{"formula": "Cl-covered Si(111) with one adatom bound to each topmost Si", "case": "etch step (*Si)3SiCl + HF(g) → (*Si)3SiF + HCl(g) (HF replacing Cl), 1.15 nm² cell", "xc": "transition-state theory on rev-vdW-DF2//r2SCAN+rVV10", "remark": "r2SCAN+rVV10 missed its lab check on barriers; a higher saddle may lie on the way", "common logarithm of the rate in s⁻¹ per empty site for crossing the barrier from the gas at 1 Torr and 25 °C": -16.2, "common logarithm of the rate in s⁻¹ per empty site for crossing the barrier from the gas at 1 Torr and 250 °C": -8.1, "common logarithm of the rate in s⁻¹ per empty site for crossing the barrier from the gas at 1 Torr and 600 °C": -3.6, "log10 of the rate constant in s⁻¹ for reaction from the adsorbed state at 25 °C": -9.7}